First-principles data

[r2SCAN+U] SrCuTeO5 (C2/c): E above hull = 44 meV per atom, calculated density = 5.69 g/cc, E_form (SOC) = -1.697 eV/atom